DFT results

Fe<sub>3</sub>Pt<sub>4</sub>Si (iron platinum silicide) (I4/mmm, tetragonal)
functional: PET-OMat-S (machine-learned potential)
mean atomic volume: 13.9 Å³/atom

tungsten hemiboride (I4/mcm, tetragonal), under +5.4% shear between [001] and [100]
functional: r2SCAN+SOC
computed bandgap energy: 0.00 eV
expt.: unstrained W2B (I4/mcm): band gap 0 eV (a metal, no gap)

Zr<sub>3</sub>W<sub>3</sub>C<sub>5</sub> (zirconium tungsten carbide) (Cm, monoclinic), biaxial ε<sub>∥</sub> = -2%, (001) plane
functional: r²SCAN
mean atomic volume: 12.2 Å³/atom

C<sub>6</sub>H<sub>8</sub>Al<sub>2</sub>O<sub>4</sub> (P-1, triclinic), at 3 gigapascals
functional: LDA
computed bandgap energy: 2.59 eV

LaWN3 (C2/m)
functional: MS-PBEl
remark: doubtful: it includes the strain energy of another functional's geometry
heat of formation: -0.79 eV atom⁻¹

PuCl3 (P63/m)
functional: LDA+U
maximum local spin moment: 5.113 μB

Sc<sub>5</sub>SeS<sub>4</sub> (Immm, orthorhombic), uniaxially strained by -1.5% along [100]
functional: r²SCAN
mean atomic volume: 18.1 Å³/atom

Sc-Pt-In compound ScPt<sub>5</sub>In<sub>2</sub> (I4/mmm, tetragonal), biaxial ε<sub>∥</sub> = +1.5%, (001) plane
functional: GGA-PBEsol
mean atomic volume: 16.6 Å³/atom

cubic mercuric telluride (F-43m, cubic)
functional: LAK
heat of formation: -0.03 eV atom⁻¹
expt.: formation enthalpy -33.9 kJ/mol (298 K)

Cd<sub>4</sub>Hf<sub>3</sub>SnO<sub>12</sub> (cadmium hafnium tin oxide) (P-1, triclinic), uniaxially strained by -1.5% along [001]
functional: HSE
computed bandgap energy: 3.78 eV

CuAg<sub>2</sub>SbTe<sub>4</sub> (I-42m, tetragonal)
functional: r²SCAN
electronic density of states near the Fermi level (within about 0.2 eV): 0.356 states/eV per atom

RuNi3 (Pm-3m), on the lattice of RuPd3
functional: GGA-PBEsol
magnetic moment: 1.06 μB per atom